- Pb3Zr2HfO9 (Amm2): PBE+U (remark: doubtful) harmonic average of the effective mass of holes over crystal directions 0.601 m₀
- Rb2TeCl3Br3 (R3m): LAK harmonic average of the effective mass of holes over crystal directions 1.562 m₀
- GaBAsSb (R3m): optB86b-vdW harmonic average of the effective mass of holes over crystal directions 0.136 m₀
- ordered Sn0.5Si0.5O2 (Pmn2_1): PBE+D3 harmonic average of the effective mass of holes over crystal directions 1.623 m₀
- HfZrTi2S8 (Pm): PBEsol+U (remark: doubtful) harmonic average of the effective mass of holes over crystal directions 0.748 m₀
- YTaBr7Cl (P1), +2.4% (100) biaxial strain: LDA harmonic average of the effective mass of holes over crystal directions 0.991 m₀, strain-induced change in total energy 3.574 meV atom⁻¹, mean in-plane stress σ∥ (positive = tensile) 0.833 GPa
- Sn2Ge2SSe3 (Pm), strained +1.5% in shear between [001] and [100]: r²SCAN+rVV10 harmonic average of the effective mass of holes over crystal directions 0.426 m₀, strain-induced change in total energy 0.364 meV atom⁻¹, σ_shear 0.310 GPa
- ordered W0.5Mo0.5Se2 (Pmmn), +1% (010) biaxial strain: PBE+D3(BJ) harmonic average of the effective mass of holes over crystal directions 0.841 m₀, strain-induced change in total energy 2.599 meV atom⁻¹, mean in-plane stress σ∥ (positive = tensile) 2.180 GPa